## reaction MnH(g) + e⁻ → Mn⁺(g) + H⁻(g) + e⁻
CCSD(T)//ωB97X-D3(BJ) results
remark: not checked against measurements; a ground state's spin is unsure
thermodynamic threshold (T = 0 K): 8.24 eV

## ion-pair production in the gas phase (e + SiF(OH)3 → SiF(OH)2⁺ + OH⁻ + e)
r²SCAN-D4//ωB97X-D3(BJ) results
remark: not checked against measurements
thermodynamic threshold (T = 0 K): 11.58 eV

## the gas-phase ion-pair formation e⁻ + AlH2(iPr) → AlH(iPr)⁺ + H⁻ + e⁻
B2GP-PLYP-D3(BJ)//ωB97X-D3(BJ) results
remark: not checked against measurements
thermodynamic threshold (T = 0 K): 9.36 eV

## dissociative electron attachment to gas-phase SiO(OH)2 producing SiO(OH)⁻ and OH
CCSD(T)//ωB97X-D3(BJ) results
remark: not checked against measurements
thermodynamic threshold (T = 0 K): 2.83 eV

## gas-phase dissociative electron attachment e⁻ + GaMe(NMe2)2 → Ga(NMe2)2 + CH3⁻
PBE0-D3(BJ)//ωB97X-D3(BJ) results
remark: not checked against measurements
thermodynamic threshold (T = 0 K): 3.25 eV

## the gas-phase dissociative electron attachment e⁻ + ReI5 → ReI4⁻ + I
B2GP-PLYP-D3(BJ)//ωB97X-D3(BJ) results
remark: not checked against measurements
thermodynamic threshold (T = 0 K): -1.25 eV

## electron-attachment-induced fragmentation of vapor-phase HfCl3Br into HfCl2Br⁻ and neutral Cl
PBE0-D3(BJ)//ωB97X-D3(BJ) results
remark: not checked against measurements
thermodynamic threshold (T = 0 K): 3.97 eV

## gas-phase ion-pair formation e⁻ + MoCl5(SMe) → MoCl5⁻ + SMe⁺ + e⁻
r²SCAN-D4//ωB97X-D3(BJ) results
remark: not checked against measurements
thermodynamic threshold (T = 0 K): 6.03 eV

## dissociative ionization of gas-phase AsOF by electron impact to give AsO⁺ + F + 2e⁻
ωB97M-V//ωB97X-D3(BJ) results
remark: not checked against measurements
thermodynamic threshold (T = 0 K): 13.17 eV

## gas-phase dissociative ionization e⁻ + GaMe2(CH2SiMe3) → GaMe(CH2SiMe3)⁺ + CH3 + 2 e⁻
r²SCAN-D4//ωB97X-D3(BJ) results
remark: not checked against measurements
thermodynamic threshold (T = 0 K): 8.66 eV

## gas-phase dissociative electron attachment e⁻ + Cu(PMe3) → Cu⁻ + PMe3
PBE0-D3(BJ)//ωB97X-D3(BJ) results
remark: not checked against measurements
thermodynamic threshold (T = 0 K): -0.22 eV

## electron-impact ion-pair formation from gas-phase SF5 giving SF4⁺ and F⁻
CCSD(T)//ωB97X-D3(BJ) results
remark: not checked against measurements
thermodynamic threshold (T = 0 K): 10.04 eV

## the gas-phase dissociative ionization e⁻ + HiPr-amd → iPr-amd + H⁺ + 2 e⁻, parent molecule: N,N'-diisopropylacetamidine
r²SCAN-D4//ωB97X-D3(BJ) results
thermodynamic threshold (T = 0 K): 17.46 eV

## the gas-phase dissociative electron attachment e⁻ + MoBr(CO)3 → Mo(CO)3 + Br⁻
B2GP-PLYP-D3(BJ)//ωB97X-D3(BJ) results
remark: not checked against measurements
thermodynamic threshold (T = 0 K): -0.24 eV

## gas-phase dissociative electron attachment e⁻ + AlEt2Cl → AlEt2⁻ + Cl
CCSD(T)//ωB97X-D3(BJ) results
remark: not checked against measurements
thermodynamic threshold (T = 0 K): 4.19 eV

## the gas-phase ion-pair formation e⁻ + CrOF2 → CrF2⁺ + O⁻ + e⁻
ωB97M-V//ωB97X-D3(BJ) results
remark: not checked against measurements; unsure, as CCSD(T) disagrees
thermodynamic threshold (T = 0 K): 12.85 eV

## dissociative ionization of gas-phase AgCl(C2H4) by electron impact to give Ag(C2H4)⁺ + Cl + 2e⁻
B2GP-PLYP-D3(BJ)//ωB97X-D3(BJ) results
remark: not checked against measurements
thermodynamic threshold (T = 0 K): 10.21 eV

## dissociative ionization of gaseous PdOF into PdO + F⁺ + 2 e⁻ by electron impact
B2GP-PLYP-D3(BJ)//ωB97X-D3(BJ) results
remark: not checked against measurements
thermodynamic threshold (T = 0 K): 21.24 eV

## the gas-phase ion-pair formation e⁻ + SiH2(OtBu) → SiH(OtBu)⁺ + H⁻ + e⁻
ωB97M-V//ωB97X-D3(BJ) results
remark: not checked against measurements
thermodynamic threshold (T = 0 K): 9.47 eV

## loss of F⁻ from CH2F on gas-phase electron attachment to leave neutral CH2
CCSD(T)//ωB97X-D3(BJ) results
remark: not checked against measurements
thermodynamic threshold (T = 0 K): 1.74 eV

## the gas-phase dissociative electron attachment e⁻ + YCl2(NHMe) → YCl(NHMe) + Cl⁻
CCSD(T)//ωB97X-D3(BJ) results
remark: not checked against measurements
thermodynamic threshold (T = 0 K): 1.86 eV

## electron-impact ion-pair formation from gas-phase TiCl3(OH) giving TiCl2(OH)⁺ and Cl⁻
r²SCAN-D4//ωB97X-D3(BJ) results
remark: not checked against measurements
thermodynamic threshold (T = 0 K): 8.87 eV

## the gas-phase dissociative electron attachment e⁻ + GeH3(SiH3) → GeH3⁻ + SiH3
B2GP-PLYP-D3(BJ)//ωB97X-D3(BJ) results
remark: not checked against measurements
thermodynamic threshold (T = 0 K): 1.59 eV

## the gas-phase dissociative ionization e⁻ + SiHClI2 → SiHI2⁺ + Cl + 2 e⁻
B2GP-PLYP-D3(BJ)//ωB97X-D3(BJ) results
remark: not checked against measurements
thermodynamic threshold (T = 0 K): 11.71 eV